Calculated properties

Within r2SCANh, SrAc₂SeF₆ (No. 164) is found to have a net spin moment of 0.00 μB/atom. Within DD-RSH-CAM with spin-orbit coupling, CdSiP2 (I-42d) is found to have a calculated DD-RSH-CAM minimum direct gap minus fundamental gap of 0.00 eV. Within r2SCAN meta-GGA, intermetallic LiCu₃Be₂ (No. 20) (spin polarization neglected) is found to have an E_form of -0.02 eV/atom. Within DFT (PBE), the cesium gadolinium iodide Cs₃GdI₆ (No. 167) is found to have a net spin moment of 0.70 μB/atom.